Computed values

the reaction Ru(tmm)(CO)3* → Ru(CO)3* + tmm* on Ru(0001) precovered with 10.1 O per nm² (1.59 nm² cell, tmm: trimethylenemethane) was studied in optB88-vdW//rev-vdW-DF2 (remark: the same calculation in rev-vdW-DF2 missed its lab check on clean surfaces' barriers; the barrier may be far too high, as the path may not begin at the reactant's lowest pose; DFT didn't follow the whole path), where its activation energy from the adsorbed reactant equals 1.66 eV and its transition-state level on the energy profile, with the gas-phase reactant as zero equals 0.22 eV.
the reaction MoCp(CO)2(NO)* → Mo(CO)2(NO)* + (Cp)* on Mo(111) was studied in RPBE//rev-vdW-DF2 (remark: it probably has a faster way to split), where its activation energy from the adsorbed reactant equals 0.65 eV and its transition-state level on the energy profile, with the gas-phase reactant as zero equals -2.01 eV.
splitting of CF3CO* into CF3* and CO* on the (111) face of rhodium with preadsorbed nitrogen at 4.0 × 10¹⁴ cm⁻² (cell cross-section 1.01 nm^2) was studied in rev-vdW-DF2 (remark: this method missed its lab check on clean surfaces' barriers), where its activation energy from the adsorbed reactant equals 1.51 eV, its reverse Ea relative to isolated adsorbed products equals 2.30 eV and its change in apparent activation energy relative to the clean surface, both measured from the gas phase equals 0.36 eV.
the reaction H2* → 2 H* on Ir(111) precovered with 2.9 CH2CHCH2 per nm² (1.03 nm² cell) was studied in optB88-vdW//rev-vdW-DF2 (remark: the same calculation in rev-vdW-DF2 missed its lab check on clean surfaces' barriers; the saddle is mainly another motion than the bond's breaking), where its activation energy from the adsorbed reactant equals 0.15 eV, its reverse Ea relative to isolated adsorbed products equals 0.99 eV and its transition-state level on the energy profile, with the gas-phase reactant as zero equals 0.05 eV.